First-principles data

[r2SCAN+U] Mg6CrVO8 (P4/mmm, No. 123): imaginary part of the interband dielectric function at 3 eV = 0.18, imaginary part of the interband dielectric function at 5 eV = 0.28
[r²SCAN] Ca2AgGaN (P2_1/m, No. 11): imaginary part of the interband dielectric function at 0.5 eV = 37, imaginary part of the interband dielectric function at 0.75 eV = 22, imaginary part of the interband dielectric function at 1 eV = 21, imaginary part of the interband dielectric function at 1.25 eV = 18, imaginary part of the interband dielectric function at 1.5 eV = 15, imaginary part of the interband dielectric function at 2 eV = 9.3
[r²SCAN] WIr5Ga4 (P4/mmm, No. 123): imaginary part of the interband dielectric function at 3 eV = 15, imaginary part of the interband dielectric function at 5 eV = 9.2
[r²SCAN] La5ON4 (Immm, No. 71): imaginary part of the interband dielectric function at 0.5 eV = 5.2, imaginary part of the interband dielectric function at 0.75 eV = 1.3, imaginary part of the interband dielectric function at 1 eV = 0.48, imaginary part of the interband dielectric function at 1.25 eV = 0.26, imaginary part of the interband dielectric function at 1.5 eV = 0.32, imaginary part of the interband dielectric function at 2 eV = 2.0
[r²SCAN] Y2Ag2GeSi (P-6m2, No. 187): imaginary part of the interband dielectric function at 0.5 eV = 8.2, imaginary part of the interband dielectric function at 0.75 eV = 8.0, imaginary part of the interband dielectric function at 1 eV = 34, imaginary part of the interband dielectric function at 1.25 eV = 40, imaginary part of the interband dielectric function at 1.5 eV = 24, imaginary part of the interband dielectric function at 2 eV = 22
[r²SCAN] La2Rh3PdGe4 (P-4m2): imaginary part of the interband dielectric function at 3 eV = 9.5, imaginary part of the interband dielectric function at 5 eV = 8.0
[r²SCAN] LaCuAs2 (Fmm2, No. 42): imaginary part of the interband dielectric function at 0.5 eV = 5.4, imaginary part of the interband dielectric function at 0.75 eV = 9.7, imaginary part of the interband dielectric function at 1 eV = 13, imaginary part of the interband dielectric function at 1.25 eV = 9.2, imaginary part of the interband dielectric function at 1.5 eV = 11, imaginary part of the interband dielectric function at 2 eV = 14
[r²SCAN] CuSnO(AsO4) (C2/c, No. 15): imaginary part of the interband dielectric function at 0.5 eV = 4.5, imaginary part of the interband dielectric function at 0.75 eV = 3.7, imaginary part of the interband dielectric function at 1 eV = 2.6, imaginary part of the interband dielectric function at 1.25 eV = 1.8, imaginary part of the interband dielectric function at 1.5 eV = 1.4, imaginary part of the interband dielectric function at 2 eV = 1.0